Simulation summary

Q: What does DFT (r2SCAN) give for Ag2GaAlO4 [Pbcn, No. 60]?
A: The density is 6.80 g/cm³, the energy above competing phases is 5 meV/atom and the cohesive energy is 4.74 eV/atom.

Q: What does DFT (r2SCAN) give for K4Si2(OH)F11 [P212121]?
A: The density is 2.77 g/cm³, the energy above competing phases is 11 meV/atom and the cohesive energy is 4.63 eV/atom.

Q: What does r2SCAN+U give for Sr2MnWO6 [P2_1/c, No. 14]?
A: The density is 6.53 g/cm³ and the energy above competing phases is -43 meV/atom.
As measured, Sr2MnWO6 (cubic, (NH4)3FeF6 type, Fm-3m) has a density of 6.59 g/cm³ (calculated from lattice constant).

Task: estimate the r2SCAN+rVV10 result for SnSiO4 [Pbcn, No. 60].
Answer: density 6.01 g/cm³, energy above competing phases 32 meV/atom and cohesive energy 5.75 eV/atom

Task: estimate the r2SCAN+rVV10 result for Hf2WO7 [P1, No. 1].
Answer: density 9.06 g/cm³, energy above competing phases 31 meV/atom and cohesive energy 7.39 eV/atom

Task: estimate the DFT (r2SCAN) result for CoPb [P4/nmm].
Answer: density 10.53 g/cm³, energy above competing phases 29 meV/atom, cohesive energy 3.74 eV/atom and states at Fermi level 0.57 per eV per atom

Q: What does DFT (r2SCAN) give for Ag2ZnPtO4 [P2/c, No. 13] (no spin)?
A: The density is 8.66 g/cm³ and the cohesive energy is 3.81 eV/atom.

Q: What does r2SCAN+rVV10 give for TaFe2As3 [Pmn2_1, No. 31]?
A: The density is 9.51 g/cm³, the energy above competing phases is 42 meV/atom, the cohesive energy is 4.85 eV/atom and the states at Fermi level is 0.16 per eV per atom.

Q: What does DFT (r2SCAN) give for NbV2Ga [Fm-3m, No. 225]?
A: The density is 7.21 g/cm³, the energy above competing phases is -23 meV/atom and the cohesive energy is 4.97 eV/atom.

Q: What does r2SCAN+rVV10 give for Hf2Si3 [Pmmn] (no spin)?
A: The density is 8.95 g/cm³, the cohesive energy is 6.27 eV/atom and the states at Fermi level is 0.307 per eV per atom.

Task: estimate the r2SCAN+rVV10 result for Bi2PN [C2, No. 5].
Answer: density 7.43 g/cm³, energy above competing phases 88 meV/atom, cohesive energy 3.46 eV/atom and states at Fermi level 0.11 per eV per atom

Task: estimate the r2SCAN+rVV10 result for Sb2SiS5 [P1, No. 1].
Answer: density 3.55 g/cm³, energy above competing phases 23 meV/atom and cohesive energy 3.68 eV/atom

Task: estimate the DFT (r2SCAN) result for AgF3 [P6122].
Answer: density 4.86 g/cm³, energy above competing phases 5 meV/atom and cohesive energy 2.51 eV/atom

Q: What does DFT (r2SCAN) give for Sr2YBiSe5 [C2/m, No. 12] (no spin)?
A: The density is 5.09 g/cm³ and the cohesive energy is 4.30 eV/atom.

Task: estimate the DFT (r2SCAN) result for LiAl2PN4 [I-42m].
Answer: density 3.13 g/cm³ and cohesive energy 5.21 eV/atom

Task: estimate the DFT (r2SCAN) result for Ga2WN4 [R-3, No. 148] (no spin).
Answer: density 6.56 g/cm³ and cohesive energy 5.17 eV/atom

Q: What does DFT (r2SCAN) give for MgRu2O5 [P2_1/c, No. 14]?
A: The density is 6.22 g/cm³, the energy above competing phases is 58 meV/atom, the cohesive energy is 5.14 eV/atom and the states at Fermi level is 0.10 per eV per atom.

Task: estimate the DFT (r2SCAN) result for FeRhIn6 [Pmn2_1, No. 31].
Answer: density 8.02 g/cm³, energy above competing phases 33 meV/atom, cohesive energy 3.23 eV/atom and states at Fermi level 0.11 per eV per atom

Task: estimate the DFT (r2SCAN) result for Mg4CoNi [F-43m, No. 216].
Answer: density 3.48 g/cm³, energy above competing phases 79 meV/atom, cohesive energy 2.69 eV/atom and states at Fermi level 0.48 per eV per atom

Q: What does r2SCAN+rVV10 give for Ru2AgP3 [Pm, No. 6]?
A: The density is 7.56 g/cm³, the energy above competing phases is 85 meV/atom, the cohesive energy is 5.01 eV/atom and the states at Fermi level is 0.15 per eV per atom.

Task: estimate the DFT (r2SCAN) result for Cr4B [P-4m2, No. 115] (no spin).
Answer: density 7.20 g/cm³, cohesive energy 4.03 eV/atom and states at Fermi level 0.552 per eV per atom
Experimentally, Cr4B (Fddd) has a density of 6.279 g/cm³ (X-ray density).

Q: What does DFT (r2SCAN) give for GeRuO4 [P2_1/c, No. 14]?
A: The density is 6.61 g/cm³, the energy above competing phases is 3 meV/atom and the cohesive energy is 5.09 eV/atom.

Q: What does DFT (r2SCAN) give for Ba2V2Se5 [Pnma, No. 62]?
A: The density is 4.94 g/cm³, the energy above competing phases is 114 meV/atom, the cohesive energy is 4.40 eV/atom and the states at Fermi level is 0.41 per eV per atom.

Q: What does DFT (r2SCAN) give for Fe2OsAl [F-43m, No. 216]?
A: The density is 10.59 g/cm³, the cohesive energy is 5.41 eV/atom and the states at Fermi level is 0.594 per eV per atom.